First-principles data

HSE06+D3(BJ) predicts that ZrTiGe2O8 in Immm (remark: doubtful: it includes the strain energy of another functional's geometry) has a formation energy referenced to the Cmmm phases of TiGeO4 and ZrGeO4 of 7.821 meV/atom.